1. rhombohedral AlB3N3P (R3m, rhombohedral): GFN1-xTB (tight binding) (remark: without LO-TO splitting) highest zone-center phonon frequency 1068 cm-1
2. rhombohedral In7As2Sb5 (R3m, rhombohedral), -0.75% strain applied along the [11-20] axis: DFT (r2SCAN) (remark: without LO-TO splitting) highest zone-center phonon frequency 208 cm-1
3. cubic RuPt3 (Pm-3m, cubic): BEEF-vdW (remark: without LO-TO splitting) highest zone-center phonon frequency 182 cm-1
4. trigonal MgScTi (P3m1, trigonal), constrained to the MgScZr lattice: HSE12 (remark: without LO-TO splitting) highest zone-center phonon frequency 238 cm-1
5. trigonal ordered ZnSe0.125Te0.875 (P3m1, trigonal), (10-10)-plane biaxial strain: -1%: PET-OMAD-S (machine-learned potential) (remark: without LO-TO splitting) highest zone-center phonon frequency 222 cm-1
6. Mo3N (P6322), on the lattice of Ti3N: DFT (r2SCAN) (remark: without LO-TO splitting) highest zone-center phonon frequency 545 cm-1
7. trigonal BaVPO6 (P312, trigonal), constrained to the BaVAsO6 lattice: DFT (r2SCAN) (remark: without LO-TO splitting) highest zone-center phonon frequency 758 cm-1
8. Sn2GeC9 (P3m1): DFT (r2SCAN) (remark: without LO-TO splitting) highest zone-center phonon frequency 1178 cm-1
9. monoclinic ordered MgSe0.25Te0.75 (Pm, monoclinic): PET-OMat-S (machine-learned potential) (remark: without LO-TO splitting) highest zone-center phonon frequency 273 cm-1
10. tetragonal Cs2PbCl4Br2 (I4/mmm, tetragonal): DFT-PBEsol (remark: without LO-TO splitting) highest zone-center phonon frequency 243 cm-1
11. Ga4As2PSb (I-4): DFT (r2SCAN) (remark: without LO-TO splitting) highest zone-center phonon frequency 338 cm-1
12. InSbO3 (R3m): DFT-PBEsol (remark: without LO-TO splitting) highest zone-center phonon frequency 664 cm-1